DFT results

rev-vdW-DF2 predicts that CH2CH2I adsorbed on Ir(111) precovered with 4.8 I per nm² (1.03 nm² cell) has a shortest interfacial C–Ir bond, adsorbate C to surface Ir of 2.14 Å, a shortest interfacial I–Ir bond, adsorbate I to surface Ir of 2.68 Å, a longest C-H bond length in the adsorbate of 1.10 Å, a C–C bond length in the adsorbate of 1.50 Å and an intramolecular C–I bond length of the adsorbed species of 2.23 Å.